{"formula": "B27-TiB (001) grown on tetragonal CdZnTe2 (112) [zincblende (110)]", "xc": "r2SCAN+rVV10", "d_min (film–substrate) [angstrom]": 2.21, "interface dipole potential [eV]": -0.465}
{"formula": "C40 NbGe2 (10-10) grown on triclinic HfZrO4 (101) [baddeleyite (-101)]", "xc": "r2SCAN+rVV10", "d_min (film–substrate) [angstrom]": 2.07, "interface dipole potential [eV]": 0.286}
{"formula": "rhombohedral NaHoS2 (10-14) grown on cubic ZnAl2O4 (100)", "xc": "r2SCAN+rVV10", "d_min (film–substrate) [angstrom]": 2.10, "interface dipole potential [eV]": -2.10}
{"formula": "cubic CoGa (110) grown on tetragonal CdZnTe2 (100) [zincblende (110)]", "xc": "r2SCAN+rVV10", "d_min (film–substrate) [angstrom]": 2.36, "interface dipole potential [eV]": 0.440}